{"compound": "reaction Ir(CO)(PH3)⁺(g) → Ir(PH3)(g) + CO⁺(g)", "method": "ωB97M-V//ωB97X-D3(BJ)", "remark": "not checked against measurements; includes a large, rough spin-orbit shift", "E_diss at 0 K [eV]": 8.83}
{"compound": "dissociation of ReCl3⁻ into ReCl2⁻ and Cl in the gas phase", "method": "ωB97M-V//ωB97X-D3(BJ)", "remark": "not checked against measurements; a ground state's spin is unsure; the ion may have a lower form", "E_diss at 0 K [eV]": 3.39}
{"compound": "dissociation of CoOI⁻ into CoO⁻ and I in the gas phase", "method": "ωB97M-V//ωB97X-D3(BJ)", "remark": "not checked against measurements; a ground state's spin is unsure", "E_diss at 0 K [eV]": 4.13}
{"compound": "gas-phase dissociation Ru(EtCp)2⁺ → Ru(EtCp) + EtCp⁺", "method": "ωB97M-V//ωB97X-D3(BJ)", "remark": "not checked against measurements; a ground state's spin is unsure", "E_diss at 0 K [eV]": 6.96}